First-principles data

crystal  case  method  remark  result
reaction SiCl3* → SiCl2* + Cl* on Ni-terminated δ-Ni2Si(100) (axes b < a < c) precovered with 13.4 Si per nm²  simulation cell of 1.05 nm² in the surface plane  optB88-vdW//rev-vdW-DF2  the same calculation in rev-vdW-DF2 missed its lab check on clean surfaces' barriers; the barrier may be too high, as the path starts above the reactants' lowest state; the saddle has no imaginary mode on a rigid slab; the surface itself rearranges  transition-state destabilization relative to the clean surface, both energies referenced to the gas (positive = less stable) 0.69 eV
amorphous mixed oxide of indium, gallium and zinc in the atomic proportions 3:1:1  O atom (bonded to 3 In and 1 Zn; 3.98 Å from the defect) at interstitial H (charge +1; as a hydroxyl; nearest metals Zn at 2.4 Å, In at 2.6 Å, In at 2.7 Å, In at 2.8 Å and In at 3.4 Å)  r²SCAN  not checked against measurements; a learned potential made the glass; without the cell's charged background, about 0.2 eV higher per unit of positive charge; with the core hole its sign may differ  O 1s binding energy shift in the initial-state approximation, relative to the O mean in the pristine film 0.33 eV; O 1s BE shift (initial state only, same atom, defective minus pristine) 0.17 eV
HF2⁻ cleavage of Si-C in SiF3-CF3(aq), a cluster model of a low-κ film as made or after plasma  plus 3 explicit H2O, etchant conc. 1 M, proceeding associatively  B3LYP-D4/C-PCM  this method missed its lab check  Gibbs free energy increase at 25 °C between the two points that define the ωB97M-V barrier 120.9 kJ/mol
parallel-plate capacitor of wurtzite-type Zn0.67Mg0.33O(0001) with both W(110) plates grounded  thickness 8 cation planes, ordered alloy, minority cation in zigzag chains, electrode bcc W strained to match the film, single polar domain  PBEsol with a finer k-mesh on r²SCAN+rVV10 geometries  the same calculation in r2SCAN+rVV10 missed its lab check; the electrode is strained by up to 5.7%; an interface reacted; carriers spilled into the film in r2SCAN+rVV10, so barriers and fields reflect a pinned band edge, not the interface; includes any change in the interface's bonding  electron barrier change ΔΦn upon polarization switching (away from the electrode minus toward it) -0.61 eV
oxidation of the Ge–Ge bond in the Ge model cluster GeH2(GeH3)-GeH3 by aqueous Br2  single-step oxidation in 1 M etchant, 3 extra water molecules treated explicitly  ωB97M-V/SMD//B3LYP-D4  this method missed its lab check; ωB97M-V's barriers for Ge and SiGe are far above those from measured etch rates  Δ‡G at 25 °C (greatest increase from the reactants or any preceding local minimum) 103.8 kJ/mol; lg(k/s⁻¹) per bond from Eyring theory at 25 °C and c(etchant) = 1 mol/L -5.4; log10 of the bimolecular Eyring rate constant per bond (L mol⁻¹ s⁻¹, 25 °C, dilute limit) -5.4
amorphous In-Ga-Zn oxide (In:Ga:Zn = 3:2:1)  Ga atom (bonded to 4 O at 1.81 to 1.86 Å), defect-free, quenched sample 6  r²SCAN with semicore states  such values missed their lab check; a learned potential made the glass  ⁷¹Ga quadrupolar coupling constant C_Q 15.5 MHz
oxidation of the Si-Si bond in the silicon cluster model Si(SiH3)(OH)2-SiH3 by H2O2 in aqueous solution  no further explicit waters, etchant at 1 mol/L, one-step oxidation  ωB97M-V/SMD//B3LYP-D4  this method missed its lab check  ΔGRC relative to isolated reactants (T = 25 °C) 21.5 kJ/mol; product-complex free energy at 25 °C, referenced to the free reactants -538.7 kJ/mol
a shorted capacitor of polar (Pca21) Hf0.5Zr0.5O2 (111) between Pt(111) electrodes  6 cation planes thick, ordered alloy, fcc Pt strained to fit the film, abrupt single-domain model, polarization counted from cubic fluorite, with 1/2 O added and 1/2 H added for each outermost cation at its top interface, polarized away from the top interface  LDA on r²SCAN+rVV10 geometries  not checked against measurements; an electrode reconstructed; an electrode reconstructed in the reference capacitor; includes any change in the interface's reconstruction  ΔEOH relative to the stoichiometric interface, O2 and H2 references at 0 K, uncorrected -2.45 eV per OH added